Calculated properties

We ran DFT-r2SCAN on Ti$_{5}$S$_{2}$ (space group C2/c, monoclinic) and found that its shear modulus is 60 GPa and its Young's modulus is 158 GPa.

When PtSbTe (space group P2$_{1}$3, cubic) is calculated with r²SCAN+rVV10, the shear modulus is 46 GPa and the Young's modulus is 120 GPa.

We ran DFT-r2SCAN on ZrBeB (space group P$\bar{6}$m2, hexagonal) and found that its shear modulus is 162 GPa and its Young's modulus is 372 GPa.

When BaBe2Si2O7 (space group Pmn21) is calculated with r²SCAN+rVV10, the shear modulus is 72 GPa and the Young's modulus is 173 GPa.

When ScTaGe (space group P4/nmm, tetragonal) is calculated with r²SCAN+rVV10, the shear modulus is 52 GPa and the Young's modulus is 139 GPa.

When SrAu3In3 (space group Pmmn) is calculated with r²SCAN+rVV10, the shear modulus is 24 GPa and the Young's modulus is 66 GPa.

We ran r²SCAN+D4 on Y$_{2}$Se$_{3}$ (space group R$\bar{3}$m, rhombohedral) and found that its shear modulus is 16 GPa and its Young's modulus is 39 GPa.

We ran DFT-r2SCAN on Li$_{2}$Mg$_{6}$Cu (space group P$\bar{3}$m1, trigonal) and found that its shear modulus is 28 GPa and its Young's modulus is 68 GPa.

When TiRe (space group Pm-3m) is calculated with DFT-r2SCAN, the shear modulus is 80 GPa and the Young's modulus is 216 GPa.

When NiPt$_{4}$Zn$_{3}$ (space group I4/mmm, tetragonal) is calculated with DFT-r2SCAN, the shear modulus is 74 GPa and the Young's modulus is 198 GPa.

When Pb$_{27}$Sn$_{8}$MoTe$_{36}$ (space group Pmm2, orthorhombic) is calculated with r²SCAN+rVV10, the shear modulus is 24 GPa and the Young's modulus is 60 GPa.

When Sc$_{2}$Mg$_{2}$C (space group P$\bar{3}$m1, trigonal) is calculated with DFT-r2SCAN, the shear modulus is 37 GPa and the Young's modulus is 91 GPa.

We ran DFT-r2SCAN on Pd$_{7}$Au$_{4}$Hg (space group P$\bar{1}$, triclinic) and found that its shear modulus is 44 GPa and its Young's modulus is 121 GPa.

We ran DFT-r2SCAN on CaNiAl4 (space group Cmcm) and found that its shear modulus is 57 GPa and its Young's modulus is 139 GPa.

We ran DFT-r2SCAN on Pd$_{3}$Bi (space group Pmma, orthorhombic) and found that its shear modulus is 30 GPa and its Young's modulus is 84 GPa.

We ran DFT-r2SCAN on Ti5Ge (space group Cmmm) and found that its shear modulus is 49 GPa and its Young's modulus is 129 GPa.

We ran DFT-r2SCAN on Sr2La8GeSi5O26 (space group P1) and found that its shear modulus is 55 GPa and its Young's modulus is 143 GPa.

We ran DFT-r2SCAN on Zr$_{2}$Ta$_{4}$Al$_{7}$ (space group R$\bar{3}$m, rhombohedral) and found that its shear modulus is 99 GPa and its Young's modulus is 242 GPa.

When pyrochlore Ho$_{2}$Sn$_{2}$O$_{7}$ is calculated with DFT-r2SCAN, the shear modulus is 105 GPa and the Young's modulus is 267 GPa.

We ran DFT-r2SCAN on Ni9GaB8 (space group Cmcm) and found that its shear modulus is 98 GPa and its Young's modulus is 261 GPa.

We ran DFT-r2SCAN on PrFeGe$_{3}$ (space group I4mm, tetragonal) and found that its shear modulus is 51 GPa and its Young's modulus is 127 GPa.

When HfMoO4 (space group C2/m) is calculated with r²SCAN+U, the shear modulus is 101 GPa and the Young's modulus is 264 GPa.

When CuAlTeS (space group Cc, monoclinic) is calculated with DFT-r2SCAN, the shear modulus is 32 GPa and the Young's modulus is 84 GPa.

We ran DFT-r2SCAN on CuZr$_{4}$S$_{8}$ (space group P3m1, trigonal) and found that its shear modulus is 29 GPa and its Young's modulus is 71 GPa.